Within r2SCAN, oxygen vacancy near the SiO2/Si(110) interface (2.4 Å into the amorphous SiO2 from interface 1, at a site bonded to 2 Si, Fermi level at the VBM of Si, against O2 molecules) (remark: one site in one model; not converged with the cell's size; not checked against measurements) is found to have a formation energy (q = +2) of 8.11 eV.

A surface O atom (bonded to H and Ga, and to Ga of the adsorbate; 0.3 Å below the adsorbate-free surface's top heavy atom) beside the adsorbed product of the step O-H* + GaEt3 → O-GaEt2* + C2H6 on hydroxylated β-Ga2O3(010), with 5.8 terminal OH and 5.8 bridging OH per nm² (coverage 0.73 per nm²) was studied in r2SCAN on r2SCAN+rVV10 geometries (remark: the product may have lower forms), where its net Bader charge of the oxygen atom in the ground state equals -1.29 e and its final-state partial charge on O from Bader analysis, including the charge of the core hole equals -0.79 e.

One He atom in amorphous SnO2 (at one cell's bottleneck, in a ring of 4 Sn and 4 O atoms, centred 1.54 Å from the nearest atom of the undisturbed glass, closest contact He to O 1.95 Å) was studied in r2SCAN+rVV10 (remark: a learned potential made the glass; bonds of the glass change), where its jump length across the barrier equals 3.4 Å, its largest net atomic displacement in the glass network on barrier crossing equals 0.5 Å, its single-hop migration barrier from the shallower site (coarser settings) equals 0.53 eV and its activation energy for that single hop out of the deeper well (coarser computational settings) equals 1.17 eV.

An O atom (bonded to 2 In and 1 Ga; 3.60 Å from the defect) at an O vacancy holding one H (charge +1; as H on metal; the missing O was bonded to 2 In and 2 Zn; nearest metals Zn at 1.7 Å, Zn at 1.8 Å, In at 2.5 Å, In at 2.7 Å and Zn at 3.6 Å) in amorphous phase of In-Ga-Zn-O with 3:1:1 cation stoichiometry was studied in HSE06 on r2SCAN geometries (remark: such values missed their lab check; a learned potential made the glass), where its C_Q (e²qQ/h) of ¹⁷O equals 6.28 MHz.

Within r2SCAN, Sc on Hf's site next to Sr on Hf's site in HfZrO4 (space group Pc) (an ordered alloy, in its lowest form at each charge) (remark: the pair may not be bound; not checked against measurements) is found to have a trace of the relaxation volume tensor for q = -3, E_F at the VBM of 16.8 Å3, a relaxation volume for q = -3, E_F at the CBM of 10.6 Å3, a change in formation energy per unit tensile biaxial strain in the (001) plane for charge state -3 with the Fermi level at the valence band maximum of -262 meV/% and a dE^f/dε under [100] uniaxial tension, charge state -3, E_F = E_V of -10 meV/%.

The band of the Si-O stretch of OH bonded to Si (mixed with the symmetric N-C stretch of CH3 bonded to N; the higher in wavenumber of 2 such; 2 modes per cell) at the reacting site after the step O-H* + Mo(NMe2)4 → O-Mo(NMe2)3* + HNMe2 on hydroxylated α-cristobalite SiO2(101) (single silanols, 4.9 OH/nm²) (1.6 nm² cell) was studied in PBEsol (remark: not checked against measurements; the product may have lower forms; rough, from few k-points), where its in-plane IR intensity per cell (x + y) equals 170 km/mol.

adsorbed Al(N(CH3)2)Cl on Ni2Al3(10-11) with Al termination was studied in rev-vdW-DF2, where its net adsorbate charge (Bader partitioning of the electron density) equals -0.68 e, its adsorption-induced work function shift Δφ for a surface area of 1.21 nm² per adsorbate equals 0.31 eV and its wavenumber of the stiffest harmonic adsorbate mode equals 2992 1/cm.

A complex of an interstitial Li atom and a Zn substitutional in diamond cubic silicon (space group Fd-3m) (charge 0, spin 1/2, about C1 symmetry, nucleus: Si with 4 Si at 2.36 to 2.37 Å, 7.69 Å from the atom with the most spin) was studied in PBEsol on HSE06 geometries (remark: probably depends on the cell's size; the isotropic part lacks core polarization), where its isotropic hyperfine constant a(²⁹Si) equals -5.70 MHz and its silicon-29 dipolar hyperfine coupling constant (A∥ − A_iso)/2 equals -2.70 MHz.